First-principles data

Calculations on As substituting for P (site 6 of 6) in InGa2P3 (Pm) (1 in 12) with DFT-LDA (remark: doubtful: it includes the strain energy of another functional's geometry) yield a substitutional energy of 0.1 eV.
With optB88-vdW, we obtain for rhodium incorporated on the iridium sublattice (next to 6 Al, 4 Ir, 2 Ru and 2 Ti) in Al4 Ir3 Ru3 Ti2 (Imm2) (sublattice concentration 1/6) (remark: doubtful: it includes the strain energy of another functional's geometry) a substitutional energy of -0.2 eV.
Calculations on zinc incorporated on the palladium sublattice (site 1 of 3) in Ge4 Ni5 Pd3 (Pm) (sublattice concentration 1/6) with PET-MAD-S 1.6 (machine-learned potential) yield a substitutional energy of 0.9 eV.
With r2SCAN meta-GGA, we obtain for silver incorporated on the copper sublattice in Cu1 Nb4 Si1 (P4/mcc) (sublattice concentration 1/8) a substitutional energy of 1.3 eV.
With r2SCAN meta-GGA, we obtain for germanium incorporated on the indium sublattice (site 1 of 2) in In2 Mg1 Se4 (I-4) (sublattice concentration 1/10) a substitutional energy of 1.9 eV.
Calculations on zinc incorporated on the tin sublattice in cubic BaSnO3 (Pm-3m) (sublattice concentration 1/8) with PET-OMat-S (machine-learned potential) yield a substitutional energy of 3.9 eV.
With PET-OMat-S (machine-learned potential), we obtain for nickel incorporated on the carbon sublattice (2-fold site) in alpha-Mg2C3 (sublattice concentration 1/24) a substitutional energy of 3.5 eV.
Calculations on Fe substituting for Zn (site 5 of 5) in CdZn5S2Se4 (P1) (1 in 10) with HSE06 hybrid DFT (remark: doubtful: it includes the strain energy of another functional's geometry) yield a substitutional energy of 0.1 eV.
With MACE-MPA-0+D3(BJ) (machine-learned potential), we obtain for yttrium incorporated on the niobium sublattice in rhombohedral KNbO3 (R3m) (sublattice concentration 1/7) a substitutional energy of 1.5 eV.
Calculations on cesium incorporated on the barium sublattice in Ba2 Nb5 O9 (P4/mmm) (sublattice concentration 1/4) with HSE06 hybrid DFT yield a substitutional energy of 2.5 eV.
With DFT (PBEsol), we obtain for scandium incorporated on the titanium sublattice (next to 3 In, 8 Pd and 3 Ti) in In1 Pd3 Ti2 (P-3m1) (sublattice concentration 1/12) a substitutional energy of -0.9 eV.
With SevenNet-l3i5 (machine-learned potential), we obtain for indium incorporated on the germanium sublattice (site 6 of 8) in Ge4 Si3 (Cm) (sublattice concentration 1/24) a substitutional energy of 0.7 eV.
Calculations on antimony incorporated on the sulfur sublattice (site 3 of 3) in Pt1 S3 Se1 Zr1 (P3m1) (sublattice concentration 1/12) with r²SCAN+rVV10 (remark: doubtful: it includes the strain energy of another functional's geometry) yield a substitutional energy of 3.1 eV.
Calculations on Sr substituting for Y (next to 7 Pd) in Y4Pd3Cu (Pmm2) (1 in 16) with BEEF-vdW (remark: doubtful: it includes the strain energy of another functional's geometry) yield a substitutional energy of 0.8 eV.
With DFT (PBEsol), we obtain for gallium incorporated on the indium sublattice in Gd4 In1 Rh1 (F-43m) (sublattice concentration 1/4) a substitutional energy of 0.0 eV.
Calculations on tin incorporated on the selenium sublattice (site 1 of 4) in 4Ha-TaSe2 (sublattice concentration 1/32) with HSE06+D3(BJ) (remark: doubtful: the cells may differ in a second way, such as a distortion that only some of them made, so their differences needn't come from the stated change) yield a substitutional energy of 1.4 eV.
With r2SCAN meta-GGA, we obtain for bismuth incorporated on the selenium sublattice (site 2 of 3) in ordered HfSe1.5Te0.5 (Pm) (sublattice concentration 1/12) (remark: doubtful: it includes the strain energy of another functional's geometry) a substitutional energy of 3.0 eV.
Calculations on hafnium incorporated on the gallium sublattice (site 1 of 2) in 2H epsilon-GaSe (sublattice concentration 1/16) with MACE-MPA-0+D3(BJ) (machine-learned potential) yield a substitutional energy of 0.1 eV.
With DFT-LDA, we obtain for zinc incorporated on the copper sublattice in Al1 Co1 Cu1 Ti1 (F-43m) (sublattice concentration 1/8) (remark: doubtful: it includes the strain energy of another functional's geometry) a substitutional energy of 0.1 eV.
Calculations on arsenic incorporated on the copper sublattice in NiAs-type SnCu (P6_3/mmc) (sublattice concentration 1/16) with DFT (PBEsol) yield a substitutional energy of 0.8 eV.
With r2SCAN meta-GGA, we obtain for sulfur incorporated on the boron sublattice in AlB2-type ZrB2 (sublattice concentration 1/16) a substitutional energy of 4.2 eV.
With HSE06 hybrid DFT, we obtain for hafnium incorporated on the zirconium sublattice in B33 ZrAl (sublattice concentration 1/12) a substitutional energy of 0.2 eV.
With r2SCAN meta-GGA, we obtain for sulfur incorporated on the phosphorus sublattice in P1 Pd2 Sn1 (Pnma) (sublattice concentration 1/8) a substitutional energy of 0.3 eV.
Calculations on In substituting for Sn (site 2 of 6) in Sn3GeSi2 (Cm) (1 in 18) with DFT-LDA (remark: doubtful: it includes the strain energy of another functional's geometry) yield a substitutional energy of 0.3 eV.
With SevenNet-l3i5 (machine-learned potential), we obtain for gold incorporated on the nickel sublattice in Ag3 Cu2 Ni1 Sn2 (P-4m2) (sublattice concentration 1/4) a substitutional energy of -0.3 eV.
With SOGGA, we obtain for lead incorporated on the tin sublattice (site 3 of 5) in ordered Sn0.875Ge0.125O (P4mm) (sublattice concentration 1/14) (remark: doubtful: it includes the strain energy of another functional's geometry) a substitutional energy of 0.5 eV.
Calculations on gold incorporated on the palladium sublattice in Ni3 Pd1 Pt1 (C2/m) (sublattice concentration 1/6) with PET-OMat-S (machine-learned potential) yield a substitutional energy of 0.2 eV.
Calculations on hafnium incorporated on the tantalum sublattice in Si1 Ta2 (I4/mcm) (sublattice concentration 1/16) with r²SCAN+D3(BJ) yield a substitutional energy of -0.2 eV.
Calculations on zinc incorporated on the copper sublattice (site 2 of 3) in Ag3 Cu3 P2 S8 (P1) (sublattice concentration 1/6) with r2SCAN meta-GGA yield a substitutional energy of 0.4 eV.
With r²SCAN+D3(BJ), we obtain for iodine incorporated on the tellurium sublattice (next to 1 Sn, 1 Ti and 1 Zr) in Sn1 Te8 Ti1 Zr2 (P2/m) (sublattice concentration 1/16) a substitutional energy of -0.9 eV.
Calculations on tin incorporated on the antimony sublattice (site 1 of 3) in Sb1 Te1 (P-3m1) (sublattice concentration 1/24) with rVV10 yield a substitutional energy of -0.3 eV.
With PET-MAD-S 1.6+D3(BJ) (machine-learned potential), we obtain for lead incorporated on the gallium sublattice in ordered Al0.75Ga0.25Sb0.75As0.25 (R3m) (sublattice concentration 1/4) a substitutional energy of 1.0 eV.